Calculated properties

ordered Ge0.2Si0.8 [R3m], under uniaxial strain of +1% in the [0001] direction | PBEsol | average electron effective mass 0.27 mₑ
MgB2H8 [P42nm], +1% biaxial strain in the (100) plane | PBEsol | average electron effective mass 0.62 mₑ
K2Sn2AsSb [P3m1], -2% uniaxial strain along [1-100] | PBE (remark: doubtful: the gap is so narrow that the bands may be inverted) | average electron effective mass 0.30 mₑ
ordered Ge0.75Si0.25O2 [R-3], under uniaxial strain of -0.8% in the [1-100] direction | PBEsol | average electron effective mass 0.21 mₑ
15R-SiC [R3m], +2.4% biaxial strain in the (0001) plane, other dimensions held | PBEsol | average electron effective mass 0.34 mₑ [experiment: unstrained SiC (15R, R3m): electron mass = 1 m_e]
K2PtC2 [P-3m1] | PBEsol (remark: doubtful: the differences between the cells may be largely numerical noise or rounding) | average electron effective mass 0.24 mₑ
Pb3Nb2SnO9 [Pm] | PBEsol (remark: doubtful) | average electron effective mass 1.75 mₑ
pyrochlore AgTaO3 [Fd-3m], -1.2% biaxial strain in the (110) plane | r2SCAN | average electron effective mass 0.45 mₑ